{"compound": "CsTmZnSe3", "space_group": "Cmcm", "system": "Tm vacancy", "method": "r²SCAN+rVV10 with HSE06 band edges", "remark": "further charges may be stable; 4f levels left out", "transition level above valence band (+1/-1) [eV]": 0.72, "transition level below conduction band (+1/-1) [eV]": 2.35, "transition level above valence band (-2/-3) [eV]": 1.61, "transition level below conduction band (-2/-3) [eV]": 1.46}
{"compound": "monoclinic Ba3Ag4Au2", "space_group": "C2/m", "system": "(001) surface plane, top layer Ag, then Ba", "method": "DFT (r2SCAN)", "surface energy [J/m²]": 0.54}
{"compound": "rhombohedral MgCr3(SO4)6", "space_group": "R3", "system": "(0001) surface plane, top layer Cr, then 3 O, 3 O, 3 S, 3 O and MgO3 and, on the other side, top layer Cr, then 3 O, 3 O, 3 S, 3 O and 3 O", "method": "DFT (r2SCAN)", "mean surface energy [J/m²]": 1.16, "mean tensile surface stress averaged over directions [N/m]": -0.6}
{"compound": "cubic SrPtGe", "space_group": "P213", "system": "(110) surface plane, top layer Sr, then SrPtGe", "method": "DFT (r2SCAN)", "outer atoms move out from slab middle (Sr) [Å]": -0.36}
{"compound": "NaLuS2", "space_group": "R-3m", "system": "Mg on Na's site, in the growth that favours it most", "method": "r²SCAN with HSE06 band edges", "remark": "further charges may be stable", "formation energy with Fermi level in mid gap [eV]": -0.75}
{"compound": "BaNdGaO4", "space_group": "P212121", "system": "Mg on Nd's site", "method": "hybrid DFT (HSE06)", "remark": "4f levels left out", "transition level above valence band (+2/+1) [eV]": 0.53, "transition level below conduction band (+2/+1) [eV]": 4.95, "transition level above valence band (+1/-1) [eV]": 1.04, "transition level below conduction band (+1/-1) [eV]": 4.43}
{"compound": "orthorhombic NdPdSn", "space_group": "Pnma", "system": "(001) surface plane, top layer Nd, then PdSn", "method": "DFT (r2SCAN)", "work function [eV]": 3.11}
{"compound": "tetragonal BeCdGe2P4", "space_group": "I-4", "system": "Al-on-Ge substitution, site 2b at 0 0 0.5", "method": "hybrid DFT (HSE06)", "transition level above valence band (0/-1) [eV]": 0.04, "transition level below conduction band (0/-1) [eV]": 1.68}